DFT results

B1 HfN / PBE / density of states within about 0.4 eV of the Fermi level 0.302 states/eV per atom